Simulation summary

Q: What does r²SCAN give for C49 hafnium disilicide (space group #63)?
A: The magnetic moment per atom is 0.00 μB per atom.

Q: What does r²SCAN+U+rVV10 give for infinite-layer CuO$_2$Sr?
A: The enthalpy of formation is -2.00 eV per atom.

Q: What does r²SCAN give for a (10$\bar{1}$0)-oriented GaN$_2$Sc$_2$V surface (space group #194)?
A: The surface energy per unit area is 1.44 J/m2.

Task: estimate the r²SCAN result for O$_8$ScSr$_4$Ta (space group #65).
Answer: magnetic moment per atom 0.00 μB per atom